DFT results

compound & case & functional & remark & ΔE_seg of the lowest-energy segregation site vs. the most stable bulk Ru site (negative = favourable) [eV] \\
\hline
Ta at the (21-31) twin boundary in hcp Ru & 1.07 solute atoms per nm² & r2SCAN & this method missed its lab check & -0.58 \\